Calculated properties

Sr3AcMn2O8 (Amm2); r2SCAN+U; average phonon frequency ⟨ω⟩: 284 cm^-1; Debye characteristic temperature from the first moment of the phonon spectrum: 544 K; maximum phonon gap: 0 cm^-1; zero-point energy: 52.7 meV atom⁻¹; specific heat capacity at constant volume c$_V$ (T = 298 K): 0.403 kJ/(kg K)